First-principles data

[r2SCAN] Y2RuO5 (C2/m): computed min. direct gap = 0.06 eV
[r2SCAN] LaY2GaO6 (Cc): density = 5.69 g/cm3, E_compound − E_competing phases = 27 meV/atom, atomisation energy per atom = 6.61 eV atom⁻¹
[r2SCAN linear response] BaFe2S4 (I422), transition: Néel: mean-field T_N from linear-response exchange constants = 1884 K, paramagnetic Curie temperature θp from linear-response theory = -2041 K, spin-wave bandwidth (linear response) = 225 meV, spin-wave velocity (linear response) = 100.8 km s⁻¹
[r2SCAN+rVV10] Ti2MnNiSi2 (Pmn21): computed energy band gap = 0.0 eV
[HSE06] FeNb5O14 (C2/m): computed energy band gap = 2.2 eV
[r2SCAN+rVV10] pyrite-type OsSe2: magnetization M = 0.0 Bohr magnetons per atom
[r2SCAN] Ni5B3 (C2/m): E_form = -0.3 eV atom⁻¹
[r2SCAN] TiMo3Sn2 (P3m1): density = 7.32 g/cm3, E_compound − E_competing phases = 72 meV/atom, atomisation energy per atom = 4.74 eV atom⁻¹, D(EF) = 0.49 per eV per atom
[LDA+U] MnFeIn2O6 (P-6m2): spin-spiral twist rate from the generalised Bloch theorem = 712 ° per nm
[r2SCAN] Ag2Cu2FeGa3Se8 (P-4m2): computed energy band gap = 0.2 eV
[r2SCAN] BiCo2O6 (P-31m) (remark: the magnetic order is undecided): maximum on-site magnetic moment = 0.43 μ_B, magnetization = 0.17 T, absolute value of the spin polarization at EF = 72 %, E(lowest non-FM order) − E(FM) = 4 meV per magnetic atom
[r2SCAN] Ca2RuIn (P3m1): magnetization M = 0.0 Bohr magnetons per atom